First-principles data

r²SCAN predicts that Pt on Si's site at the Frank partial of interstitial type in silicon in Fd-3m (Burgers vector 1/3⟨111⟩, line along ⟨110⟩, fault plane (111), core structure: 5/7 ring, with every atom fourfold, one defect per 15.4 Å of line) (remark: this method missed its lab check) has a binding energy to the dislocation (positive if they attract, charge 0) of 1.42 eV and a binding energy to the dislocation (positive if they attract, charge -1) of 1.66 eV.